According to DFT (r2SCAN), Zn3Cu3PdCo (R3m) has a formation energy of -0.14 eV/atom.
At the DFT (r2SCAN) level, PtGaAlO5 (P-1) shows a formation energy of -1.86 eV/atom.
According to r²SCAN+rVV10, AlN2O6F (P21/c) has a formation energy of -1.25 eV/atom.
At the DFT (r2SCAN) level, h-W2N3 shows a formation energy of -0.19 eV/atom.